HK2S4SbZn [P-1] was studied in HSE06, where its theoretical lowest direct bandgap equals 3.79 eV, its theoretical E_g^SOC equals 3.66 eV and its theoretical lowest direct bandgap including spin-orbit interaction equals 3.76 eV.
O1-cobalt dioxide was studied in HSE06, where its theoretical lowest direct bandgap equals 2.70 eV.
GeH2K3NO3 [P-1] was studied in GW (G0W0 from r2SCAN), where its theoretical lowest direct bandgap equals 6.25 eV, its renormalisation factor Z at the valence-band maximum equals 0.78, its QP weight at the CBM equals 0.86, its theoretical E_g^SOC equals 6.18 eV and its theoretical lowest direct bandgap including spin-orbit interaction equals 6.25 eV.
Br2Pb3Se2 [C2/m] was studied in HSE06, where its theoretical lowest direct bandgap equals 1.69 eV, its theoretical E_g^SOC equals 1.14 eV and its theoretical lowest direct bandgap including spin-orbit interaction equals 1.14 eV. When Br2Pb3Se2 (cubic) is measured, the band gap is 1.48 eV.